Simulation summary

According to DD-PBE0 on HSE06 geometries, Ag replacing Si (Ag_Si) in 3C-SiC (3C polytype, charge -2, spin 1/2, about C3v symmetry, nucleus: Si with 4 C at 1.84 to 1.91 Å, 1.84 Å from the atom with the most spin, mean of 3 alike) has a spin density integrated over the atom's Voronoi cell of 0.008 electrons.
According to DD-PBE0 on HSE06 geometries, the Sc–N complex (Sc_Hf–N_O) in o-HfO2 in Pca21 (charge +3, spin 1/2, on the O site with 3 Hf at a mean 2.10 Å, about C1 symmetry, nucleus: Sc with 6 O at 1.96 to 2.27 Å and 1 N at 2.29 Å, part of the defect, 2.29 Å from the atom with the most spin) (remark: the electron may be partly the host's own) has a spin density integrated over the atom's Voronoi cell of 0.014 electrons.
According to DFT-HSE06, Ga on Hf's site next to La on Hf's site in HfZrO4 in Pc (polar orthorhombic phase, Hf and Zr in alternate (001) planes, charge -1, spin 1/2, about C1 symmetry, nucleus: La with 8 O at 2.31 to 2.93 Å, part of the defect, 4.48 Å from the atom with the most spin) (remark: this charge is never the stable one) has a spin density integrated over the atom's Voronoi cell of 0.017 electrons, an atomic s spin population ρ_s (PAW sphere) of 0.002 electrons, a N_p↑ − N_p↓ in the atom's PAW sphere of 0.009 electrons, a d-projected spin magnetization within the atom's PAW sphere of 0.004 electrons and an atomic f spin population ρ_f (PAW sphere) of 0.003 electrons.
According to r2SCAN on HSE06 geometries, Au on Si's site next to interstitial Cr in diamond cubic Si in Fd-3m (charge -1, spin 2, about Cs symmetry, nucleus: Si with 4 Si at 2.32 to 2.36 Å, 4.83 Å from the atom with the most spin) (remark: sensitive to the k-mesh) has a spin density integrated over the atom's Voronoi cell of 0.030 electrons.